Calculated properties

CuNbO3 in #12; DFT-r2SCAN; magnetic moment 0.00 μB/atom
Sc2Se3 in #70; DFT-r2SCAN; magnetic moment 0.00 μB/atom